Calculated properties

We ran r²SCAN on Pm3Er (10-11) (No. 194) and found that its γ_surf is 0.96 J m-2. When cubic antiperovskite Sr3PbO (210) is calculated with r²SCAN, the γ_surf is 0.84 J m-2. When the (0001) surface of Sc8ZrN6 (R-3) is calculated with r²SCAN, the γ_surf is 1.58 J m-2. We ran r2SCAN+rVV10 on MoSb2O6 (1-10) (No. 2) and found that its γ_surf is 0.45 J m-2. We ran r²SCAN on WAs14O24 (01-1) (No. 1) and found that its γ_surf is 0.08 J m-2. When RbAlS3 (130) (No. 9) is calculated with r²SCAN, the γ_surf is 0.19 J m-2. We ran r²SCAN on Ag2CdSiSe2S2 (230) (No. 7) (remark: perhaps lowered by a distortion) and found that its γ_surf is 0.28 J m-2. When KBaBi2O6 (110) (No. 121) is calculated with r²SCAN, the γ_surf is 0.73 J m-2.